Simulation summary

LAK gives monoclinic YSbV2O8 in P2 a computed smallest valence-to-conduction band gap at the same k-point of 2.747 eV. MS2 gives zinc-blende beryllium oxide ((110) in-plane biaxial strain of +1%) a total energy per atom referenced to zero strain of 2.029 meV/atom and an average in-plane stress (tensile positive) of 5.279 GPa.